With HSE06, we obtain for an O vacancy near the interface of amorphous La2O3 on amorphous SiO2 (0.1 Å into the amorphous SiO2 from interface 2, at a site bonded to 2 La + 1 Si) (remark: one site in one model; a metastable level; not converged with the cell's size; this method missed its lab check) a vertical level above valence band of amorphous La2O3 (charge +1 to 0) of 4.15 eV, a relaxation energy after the vertical transition (charge +1 to 0) of 1.53 eV, a vertical level above valence band of amorphous La2O3 (charge 0 to +1) of 1.05 eV, a relaxation energy after the vertical transition (charge 0 to +1) of 1.57 eV and a mass-weighted displacement ΔQ between the charge states (+1/0) of 5.2 amu^½ Å.